Computed values

bare NiSi(010), in the setting Pnma, whose b is the shortest axis, N atom (bonded to 2 C and Si, and to Si of the surface) of intact adsorbed SiH3(NEt2), coverage 0.89 per nm² by r2SCAN on r2SCAN+rVV10 geometries (remark: the thin slab distorts; the surface is metastable, as it has a lower form) → Q_Bader of N (ground state) -1.61 e, final-state Bader charge of N, including the core-hole charge -1.38 e, extra electrons in the adsorbate's Bader volumes with the core hole relative to the ground state (overestimate of charge transfer) 0.54
Hf_Ga near the a-HfO2/a-InGaZnO4 interface, 2.9 Å into the amorphous InGaZnO4 from interface 1, at a site bonded to 4 O, Fermi level at the VBM of amorphous InGaZnO4, against hcp Hf and α-Ga by HSE06 (remark: one site in one model; a hybrid's energy for a metal is a doubtful reference; not checked against measurements) → ΔHf (q = +1) -7.23 eV
aqueous GaF2(H2O)-NHGa(OH)2(H2O), before any attack on the bond shown by the dash by B3LYP-D4/C-PCM → Ga-N bond distance (bond to the leaving group) 1.954 angstrom
clean Mo(110) surface, band of the antisymmetric C-H stretch of CH2 bonded to C and three Mo (one mode per cell) at the reacting site before the step Et* + H* → C2H6 (earlier: C2H6 dissociates at a bond to H), cell covering 1.1 square nanometres by PBEsol (remark: not checked against measurements) → infrared intensity per cell for polarization perpendicular to the surface 0.0 km/mol
tetragonal Ti2N in P42/mnm, #136, P bound to the N vacancy, P in 6-fold Ti coordination by r2SCAN → QTAIM atomic charge q(P) -2.22 e, Bader atomic volume of phosphorus 21.2 Å³
cubic WN in Pm-3m, #221, O bound to the N vacancy by RPBE on rescaled r2SCAN geometries (remark: not checked against measurements; the lowest interstitial has a host atom off its site, which may take a high barrier to reach; in the undisturbed crystal it would dissolve less, bind to vacancies much more strongly and perhaps move faster) → log₁₀ cv for 50% O trapping at 100 °C (cv in vacancies per host atom) -42.8, log₁₀ cv for 50% O trapping at 400 °C (cv in vacancies per host atom) -23.6, log₁₀ cv for 50% O trapping at 800 °C (cv in vacancies per host atom) -14.7
clean Cu(111) surface, C atom (bonded to 3 H and C; one of 4 alike) of intact adsorbed SiH2(NEt2)2, surface coverage 0.67 nm⁻² by r2SCAN ΔSCF on r2SCAN+rVV10 geometries (remark: its lab check passed, but had no case like this; the hole is probably overscreened in this small cell; a charge-transfer final state, so the main line may lie higher) → C 1s BE (vs. EF, one-point calibration to experiment) 285.35 eV
(10-10) surface of AlN with one OH group bonded to each outermost aluminum and one hydrogen atom to each outermost nitrogen, band of the symmetric Hf-N stretch of N bonded to two C and Hf (mixed with the rock of CH3 bonded to N; symmetric N-C stretch of CH3 bonded to N; one mode per cell) at the reacting site after the step O-H* + Hf(NMe2)4 → O-Hf(NMe2)3* + HNMe2, cell covering 0.9 square nanometres by rev-vdW-DF2 (remark: the product may have lower forms) → harmonic frequency ω 514 cm-1
additional CO on Rh(211) already covered with 9.4 CO/nm², 1.07 nm² of surface per periodic cell by r2SCAN+rVV10//rev-vdW-DF2 (remark: the same calculation in rev-vdW-DF2 missed its lab check on clean surfaces; the slab's lower magnetic state isn't used) → chemisorption or physisorption energy (negative if bound) -1.79 eV, adsorption energy difference from the bare surface (positive if weaker) 0.58 eV
alpha-Al2O3 in R-3c, #167, Mg–C defect pair (Mg(Al)–C(O)), charge 0, spin 1/2, about C1 symmetry, nucleus: Al with 6 O at 1.83 to 1.98 Å, 2.88 Å from the atom with the most spin by DD-PBE0 on HSE06 geometries → atomic spin population (Voronoi partitioning) 0.006 electrons
monoclinic HfO2 in P21/c, #14, Ti–In defect pair (Ti(Hf)–In(Hf)), charge 0, spin 1/2, about C1 symmetry, nucleus: Hf with 7 O at 2.04 to 2.21 Å, 2.21 Å from the atom with the most spin by HSE06 (remark: hardly checked against measurements for such a metal; a lower, rearranged state exists; the isotropic part lacks core polarization) → hafnium-177 hyperfine interaction tensor eigenvalue closest to zero -14.1 MHz, principal component of A(¹⁷⁷Hf) with the second-largest magnitude -14.8 MHz, ¹⁷⁷Hf HFC principal value Aii (greatest in magnitude) -16.5 MHz
interstitial Cl in amorphous In-Ga-Zn-O with an In:Ga:Zn atomic ratio of 3:1:1, avg. over sites by DD-PBE0 (remark: a learned potential made the glass; not checked against measurements; a lower hop is often missed; one hop doesn't show how mobile it is) → minimum Cl jump barrier, charge state -1 1.03 eV